DFT results

[HSE06 hybrid DFT] La2Se3 (P21/m), (001) surface, 8.4 Å film: surface energy per unit area = 0.86 J/m2